formula & space group & theory & remark & lowest optical phonon at the zone centre (negative if imaginary) [cm⁻¹] \\
\hline
tetragonal Ru3NbTi2 & P4/mmm & SevenNet-l3i5 (machine-learned potential) & - & 30.48 \\
tetragonal PdPt2Ti2 & P4/mbm & DFT (PBEsol) & - & 50.89 \\
Cd3Zn2S2Se3 & R3m & Stillinger-Weber (force field) & - & 42.31 \\
Al3BNP3 & Cm & DFT (PBEsol) & - & 99.31 \\
monoclinic FeSnMgF6 & C2 & PET-OMat-S (machine-learned potential) & - & 92.52 \\
tetragonal Cu5Ta & P4/mmm & EAM (force field) & - & 75.62 \\
tetragonal ZnAcAsO & P4/nmm & MACE-MPA-0 (machine-learned potential) & - & 55.40 \\
rhombohedral CoFeTi2Sb2 & R3m & PET-OMat-S (machine-learned potential) & - & 111.0 \\
trigonal MnBa3Sb2O6 & P-3m1 & DFT (PBEsol) & - & 91.60 \\
tetragonal AlMn3Cr2 & P4/mmm & r2SCAN meta-GGA & - & 120.7 \\
tetragonal La2MgSiO6 & I4/m & MACE-MPA-0 (machine-learned potential) & - & -59.98 \\
Ru2IrCuAl2 & P4/mmm & BEEF-vdW & - & 102.6 \\
monoclinic Ti2V2O7 & C2/m & PET-OMat-S (machine-learned potential) & - & -27.19 \\
orthorhombic AlZn2NO2 & Cmc2_1 & MACE-MPA-0 (machine-learned potential) & - & 106.1 \\
orthorhombic Al5Ni3Ru2 & Cmmm & PET-OMat-S (machine-learned potential) & - & 95.23 \\
BaNi2Ge & P63/mmc & DFT (PBEsol) & - & 32.82 \\
rhombohedral Cu2AgSr & R3m & DFT (PBEsol) & - & 74.89 \\
tetragonal Au4Mn3 & I4/mmm & DFT (PBEsol) & not the ground state & 63.13 \\
orthorhombic ZnAg2Sc & Cmcm & PET-OMat-S (machine-learned potential) & - & 27.90 \\
rhombohedral Ni4Pt2Co & R3m & DFT (PBEsol) & - & 47.20 \\
Ga6Te5Se & Cm & MACE-MPA-0+D3(BJ) (machine-learned potential) & - & 37.98 \\
Cr8Ru5 & R-3m & DFT (PBEsol) & - & 96.60 \\
Mn2Fe2PdNi3 & P4/mmm & DFT (PBEsol) & - & 81.37 \\
tetragonal GaAuMg2Sr & I4mm & DFT (PBEsol) & - & 76.38 \\